DFT results

* Ba₃Ir₄Ge₁₆ [Fmmm, #69], Ca_Ba (18-fold site), sublattice concentration 1/6: HSE mean density of states in a window of roughly ±0.4 eV centred on EF 0.347 states/eV per atom
* PtPd₄Cu₃ [Pmma, #51], neutral Cu_Pt, 32 atoms per supercell: LDA mean density of states in a window of roughly ±0.4 eV centred on EF 0.889 states/eV per atom
* Zr₂WTi₂C₅ [R-3m, #166], B_C (next to 6 Ti), sublattice concentration 1/20: r²SCAN a 3.177 angstrom, unit-cell edge length c 38.94 angstrom, doped-site bond distance d_avg, averaged over the 6 nearest neighbours 2.242 angstrom, relative change in mean atomic volume 0.571 %
* KH₄MnO₂Cl₃ [P-1, #2], neutral V_K, 44 atoms per supercell: r²SCAN average nearest-neighbor outward relaxation at the defect site 0.070 angstrom, largest displacement magnitude among host-lattice atoms 0.283 angstrom
* Ga₂Se₂Te [I4₁md, #109], Hg_Ga, sublattice concentration 1/16: r²SCAN (remark: doubtful: the moment doesn't fit the electron count, so bands are partly filled on this k-mesh) total spin magnetic moment of the cell 0.731 μB, largest atomic spin magnetic moment 0.147 μB
* AuO [P2₁/c, #14], S_O, sublattice concentration 1/16: r²SCAN+D4 theoretical largest Eg near the Fermi energy 0.321 eV, theoretical gap between the highest occupied and lowest unoccupied levels 0.321 eV
* BaBe₂ZnB₂O₆F₂ [P-3, #147], neutral V_F, 42 atoms per supercell: r²SCAN average nearest-neighbor outward relaxation at the defect site 0.044 angstrom, largest displacement magnitude among host-lattice atoms 0.044 angstrom
* Cu₃AsSe₄ [P-43m, #215], Sb_Se, sublattice concentration 1/16: GGA-PBEsol mean density of states in a window of roughly ±0.4 eV centred on EF 0.467 states/eV per atom
* Si₁₁C [P-4m2, #115], neutral Cuᵢ, in the silicon-rich limit, using a cell of 48 atoms: HSE (remark: doubtful: it includes the strain energy of another functional's geometry) E_form 1.74 eV
* Ba2AuP [Fm-3m], (110) surface, 8.3 Å film: MS1 IP 2.93 eV
* Mg₄IrCu₃ [P4/mmm, #123], neutral V_Ir, 32 atoms per supercell: BLYP mean density of states in a window of roughly ±0.4 eV centred on EF 0.349 states/eV per atom
* Mg2SiO4 [Fd-3m], Pb substituting for Mg, 1 in 8: PET-OMAD-S (machine-learned potential) substitution energy 6.46 eV
* RbLiZnSe₂ [I-4m2, #119], As_Se, sublattice concentration 1/18: r²SCAN (remark: doubtful) theoretical largest Eg near the Fermi energy 1.282 eV
* IrAg₂Zn₆ [C2/m, #12]: SevenNet-l3i5 (machine-learned potential) Voigt–Reuss–Hill shear modulus 18.08 GPa, Hill-averaged Young's modulus 51.42 GPa, ω_max(Γ) of the simulation cell 178.6 1/cm, νH 0.422, isotropic aggregate VP 3.708 km s⁻¹, transverse sound velocity vt of the polycrystalline aggregate 1.363 km s⁻¹
* V2W [Fd-3m], neutral V vacancy, 24-atom cell: HSE mean density of states in a window of roughly ±0.4 eV centred on EF 0.521 states/eV per atom
* LaCoSb₂ [P4/nmm, #129], (100)-oriented surface, 8.7 Å slab: HISS theoretical band-gap energy 0.00 eV
* Mg₂Ga [P-62c, #190]: HSE12s (remark: doubtful) mean density of states in a window of roughly ±0.4 eV centred on EF 0.272 states/eV per atom
* Fe₈In [C2/m, #12]: r²SCAN theoretical band-gap energy 0.00 eV
* Rb₂LiCrBr₆ [P-3m1, #164], (10-10)-oriented surface, 12.6 Å slab: PET-OMat-S+D3(BJ) (machine-learned potential) surface energy γ 0.19 J/m²
* HfV₃C₄ [R-3m, #166]: MACE-MPA-0 (machine-learned potential) formation enthalpy -0.51 eV atom⁻¹
* AgSn₂Bi [P2₁/m, #11]: r²SCAN mean density of states in a window of roughly ±0.2 eV centred on EF 0.426 states/eV per atom
* Ba₂ZnAs₂ [C2/c, #15], Ga_Zn, sublattice concentration 1/6: r²SCAN (remark: doubtful) total spin magnetic moment of the cell 0.000 μB, largest atomic spin magnetic moment 0.000 μB
* Ru₂Al₁₁Pb [P1, #1], intermediate pair configuration: r²SCAN closest separation of the Pb atom pair 3.498 angstrom
* Cd₂ZnS₂Te [P3m1, #156], (11-20)-oriented surface, 4.1 Å slab: r²SCAN+D3(BJ) surface energy γ 0.32 J/m²